Simulation summary

formula; system; theory; energy of mixing from ZrS3 and HfS3 as such sheets [meV/atom]
HfZrS6; two-dimensional crystal; PET-OMAD-S+D3(BJ) (machine-learned potential); -0.251